DFT results

2H-MoS$_{2}$, arsenic-on-molybdenum substitution
functional: DD-RSH-CAM
distance from the As atom to its nearest neighbour, S (charge 0): 2.39 Å
displacement of the As atom from the lattice site (charge 0): 0.06 Å
distance from the As atom to its nearest neighbour, S (charge -1): 2.37 Å
displacement of the As atom from the lattice site (charge -1): 0.25 Å

Ge$_{4}$Se$_{3}$S in P$\bar{1}$, arsenic in an interstitial position, ordered alloy
functional: HSE06
distance from the As atom to its nearest neighbour, S (charge +3): 2.26 Å
distance from the As atom to its nearest neighbour, Se (charge +1): 2.36 Å
distance from the As atom to its nearest neighbour, S (charge -1): 2.19 Å

1T-HfS$_{2}$, arsenic-on-hafnium substitution
functional: r2SCAN+rVV10
distance from the As atom to its nearest neighbour, S (charge -1): 2.51 Å
displacement of the As atom from the lattice site (charge -1): 0.01 Å